First-principles data

When solid Ni(S2CNEt2)2 (molecular crystal, space group P21/c, 2 formula units per primitive cell) is calculated with r2SCAN+rVV10//rev-vdW-DF2 (remark: the same calculation in rev-vdW-DF2 missed its lab check on differences between like compounds), the static-lattice sublimation energy is 166.9 kJ mol⁻¹ and the latent heat of sublimation at 298 K is 163.8 kJ mol⁻¹.

When the elementary step CCHNC* → CHC* + CN* on CoSi(100) with mixed Co/Si termination is calculated with RPBE//rev-vdW-DF2 (remark: not checked against measurements), the reaction energy with each species adsorbed separately is 0.13 eV.

We ran r2SCAN+rVV10 on pentakis(dimethylamido)tantalum adsorbed on a full inhibitor layer of bis(dimethylamino)dimethylsilane (bound by SiMe2(NMe2)2 + H* → SiC4H12N* + C2H7N; 2.1 per nm²), less one molecule per cell, on amorphous SiO$_{2}$ film surface with an areal OH density of 4.1/nm² (1.45 nm² surface unit cell) (remark: one patch of a glass that a learned potential made; the reference layer relaxed to a lower form; the slab has a lower form) and found that its shortest adsorbate–surface H–Si distance (H of the adsorbate, Si of the surface) is 2.74 Å, its height of the precursor Ta atom above the topmost heavy atom of the undisturbed layer is 1.0 Å and its Bader charge of the adsorbate is 0.02 e.

When a Ga atom (neighbours O at 1.81, 1.89, 1.95 and 2.17 Å; H at 1.58 Å; nearest metal Zn at 2.88 Å; 1.58 Å from the defect) at interstitial H (charge -1; as H on metal; nearest metals Ga at 1.6 Å, Ga at 2.2 Å, In at 2.2 Å, Ga at 2.8 Å and Zn at 3.0 Å) in amorphous InGaZnO$_{4}$ cooled from the melt at 270 K/ps is calculated with r2SCAN meta-GGA (remark: such values missed their lab check; a learned potential made the glass; usually not the lowest form at this charge), the ⁷¹Ga quadrupole coupling constant (C_Q) is 15.4 MHz and the EFG asymmetry parameter η is 0.77.

We ran HSE06-D3(BJ)//r2SCAN+rVV10 on the reaction Hf* + 4 F* + 2 PMe3(g) → Hf vacancy + HfF4(PMe3)2(g) at a top Hf atom (originally bonded to 5 F and 1 O) on F-covered amorphous HfO$_{2}$ (6.7 F atoms/nm²) (surface unit cell of 1.19 nm²) (remark: not checked against measurements; one patch of a glass that a learned potential made; the surface is metastable, as it has a lower form) and found that its overall reaction energy per atom removed is 2.25 eV.

When the decomposition of surface-bound CH$_{3}$CH$_{2}$I to surface-bound CH$_{2}$CH$_{2}$I and hydrogen adatom on Ni(111) is calculated with r2SCAN+rVV10//rev-vdW-DF2 (remark: the same calculation in rev-vdW-DF2 missed its lab check; further bonds break past the saddle), the forward activation barrier from the adsorbed reactant is 0.90 eV and the saddle-point energy with respect to the gaseous reactant is -0.28 eV.

When the gas-phase dissociative ionization e⁻ + SnCl3(OiPr) → SnCl2(OiPr)⁺ + Cl + 2 e⁻ is calculated with r2SCAN-D4//ωB97X-D3(BJ) (remark: not checked against measurements), the thermochemical threshold at 0 K is 11.63 eV.

When the gas-phase dissociation SiEtF2⁻ → SiF2⁻ + C2H5 is calculated with ωB97M-V//ωB97X-D3(BJ) (remark: not checked against measurements), the fragmentation energy at 0 K is 2.98 eV.

When the reaction InCl3(CH3CN)* + CH3CN(g) → InCl3(CH3CN)2* at a top In atom (originally bonded to 5 O) on clean In$_{2}$O$_{3}$(111) surface of the bixbyite phase (surface unit cell of 1.78 nm²) is calculated with HSE06-D3(BJ)//r2SCAN+rVV10 (remark: not checked against measurements; a state may be metastable), the reaction energy for uptake of the ligand is -0.93 eV.

We ran r2SCAN-D4//PBE0-D3(BJ) on the gas-phase reaction VO(OiPr)3 → V(O)H(OiPr)2 + Me2CO (remark: not checked against measurements) and found that its reaction enthalpy ΔH$_{r}$ at T = 298 K is 189.3 kJ mol⁻¹.

We ran harmonic transition-state theory on r2SCAN+rVV10//rev-vdW-DF2 on the reaction TiCp2* → Ti(Cp)* + (Cp)* on Al-terminated Al3Ti(110) (remark: the same calculation in rev-vdW-DF2 missed its lab check on barriers) and found that its log₁₀(k_−1/s⁻¹), reverse step, per site with θ = 1 for each reacting adsorbate, T = 300 °C is 6.2.

When SiF$_{4}$/NiSi$_{2}$(111) (Si-terminated) is calculated with r2SCAN+rVV10//rev-vdW-DF2 (remark: the same calculation in rev-vdW-DF2 missed its lab check on binding energies), the harmonic ΔG$_{ads}$ at 200 °C, 10 Pa is 0.83 eV, the harmonic ΔG$_{ads}$ at 300 °C, 10 Pa is 1.04 eV and the harmonic ΔG$_{ads}$ at 400 °C, 10 Pa is 1.24 eV.

We ran B3LYP-D4/C-PCM on F⁻-promoted hydrolytic cleavage of the Si–N bond of Si(OH)$_{3}$-NHSiH$_{3}$ (a cluster representing silicon nitride) in water (adduct-free direct pathway, 1 M etchant, 3 added explicit waters) (remark: this method missed its lab check; ωB97M-V's Si-N barriers are far below those from measured etch rates) and found that its ΔG at 25 °C from the lower to the upper of the two points defining the ωB97M-V barrier is 81.2 kJ mol⁻¹.

When a single gas-phase pair of neutral H and Xe atoms (most stable electronic state found, plus sign indicates excess positive charge on the Xe side) is calculated with scalar-relativistic r2SCAN, the permanent dipole moment (PDM) at R = 0.6 Å is 2.62 D, the permanent dipole moment (PDM) at R = 0.7 Å is 3.17 D, the permanent dipole moment (PDM) at R = 0.8 Å is 3.27 D, the permanent dipole moment (PDM) at R = 0.9 Å is 3.13 D, the permanent dipole moment (PDM) at R = 1 Å is 2.79 D and the permanent dipole moment (PDM) at R = 1.1 Å is -0.84 D.

We ran PBEsol on rescaled r2SCAN geometries on a free-standing 0.56 nm diameter [111] nanowire of Rh (Fm-3m) (12 atoms per repeat) (remark: a lower magnetic state may have been missed) and found that its maximum atomic magnetic moment is 0.82 μB, its algebraically smallest magnetic moment on any atom (largest moment defined as positive) is 0.56 μB and its sum of local magnetic moments per 12-atom cell is 8.46 μB.

We ran scalar-relativistic CCSD(T) on an isolated pair of neutral Ge and Tl atoms (lowest electronic state found, spin-unrestricted) (remark: unlike r2SCAN's) and found that its N$_{α}$ − N$_{β}$ at R = 2 Å is 1.